DFT results

formula  symmetry  system  theory  remark  result
HfTi4C5  R-3m  Zr substituting for Hf, 1 in 4  GGA-PBEsol  -  density of states within about 0.4 eV of the Fermi level 0.164 states/eV per atom
Ca2Pd2Au3  C2/m  -  GGA-PBEsol  -  formation energy -0.63 eV/atom
(110) orthorhombic Ti$_{2}$V$_{2}$GaS$_{8}$ surface  Imm2, #44  4.8 Å film  r²SCAN  -  largest spin moment on one atom 1.913 μB
monoclinic Pt$_{5}$Ge  C2/m, #12  neutral platinum-site vacancy (next to 2 Ge and 10 Pt), 36-atom cell  r²SCAN  -  mean outward shift of the defect site's first shell of neighbours -0.057 Å; largest shift of a host atom 0.131 Å
(100) orthorhombic Ti$_{3}$TaW$_{4}$ surface  Cmm2, #35  6.3 Å film  r²SCAN  -  density of states within about 0.2 eV of the Fermi level 1.248 states/eV per atom
(100) tetragonal TiPt$_{2}$Cu surface  I4/mmm, #139  3.9 Å film  r²SCAN  -  mean distance to the nearest neighbour 2.599 Å; distance between the film's outermost nuclei 2.237 Å; shortest distance between two atoms 2.578 Å
TiIr7  Fm-3m  Rh substituting for Ir (next to 10 Ir and 2 Ti), 1 in 28  PET-OMat-S (machine-learned potential)  -  substitution energy -0.02 eV
TaNb2C2  R-3m  -  r²SCAN+SOC  -  density of states within about 0.4 eV of the Fermi level 0.377 states/eV per atom
(110) cubic Na$_{2}$LiCoH$_{6}$ surface  Fm$\bar{3}$m, #225  9.9 Å film  HSE  -  computed band gap 4.19 eV
PdIn4  P4/nbm  (101) surface, 4.3 Å film  rMS-RPBEl  -  work function 3.91 eV
B2 TiRu  Pm$\bar{3}$m, #221  -  WC  -  density of states within about 0.4 eV of the Fermi level 0.299 states/eV per atom
(100) tetragonal Sc$_{4}$FeCo$_{3}$ surface  I4/mmm, #139  4.3 Å film  r²SCAN  -  mean distance to the nearest neighbour 2.509 Å; distance between the film's outermost nuclei 2.761 Å; shortest distance between two atoms 2.443 Å
Sb$_{2}$STe$_{2}$  -  sheet  r²SCAN  -  computed widest gap near the Fermi level 1.062 eV; computed gap between filled and empty levels 1.062 eV
(0001) rhombohedral Rh$_{3}$Ga$_{2}$Al$_{2}$ surface  R$\bar{3}$m, #166  6.7 Å film  r²SCAN+SOC  -  surface energy 1.31 J/m2
tetragonal NiZnAl$_{4}$  I4$_{1}$/amd, #141  -  HSE  -  density of states within about 0.4 eV of the Fermi level 0.251 states/eV per atom
monoclinic FePd$_{8}$Cu$_{2}$  C2/m, #12  -  HSE  -  computed band gap 0.00 eV
monoclinic In$_{3}$NAsSb  Cm, #8  neutral indium-site vacancy (site 1 of 3), 36-atom cell, from the pure elements  PET-MAD-S 1.6 (machine-learned potential)  -  formation energy 1.62 eV
Zr2Ti3N5  Immm  (010) surface, 4.4 Å film  DFT-LDA  doubtful  density of states within about 0.2 eV of the Fermi level 0.494 states/eV per atom
hexagonal aluminium diboride  P6/mmm, #191  palladium incorporated on the aluminum sublattice, 1 in 24  DFT-LDA  doubtful: it includes the strain energy of another functional's geometry  substitution energy 0.60 eV
tetragonal Mn2YSi2  I4/mmm  -  HSE12  -  computed band gap 0.00 eV
MnNiS4  C2/m  sheet, 2 layers  DFT-LDA  -  density of states within about 0.2 eV of the Fermi level 0.472 states/eV per atom; largest spin moment on one atom 2.552 μB
monoclinic Au$_{4}$Cu$_{5}$Zn  C2/m, #12  -  BLYP  -  density of states within about 0.2 eV of the Fermi level 0.269 states/eV per atom
monoclinic MgCd$_{2}$Cl$_{6}$  C2/m, #12  sheet, 2 layers  HSE06+D3  -  cleavage energy 0.15 J/m2
C15 Laves phase TaV$_{2}$  -  -  optB88-vdW  -  density of states within about 0.4 eV of the Fermi level 1.331 states/eV per atom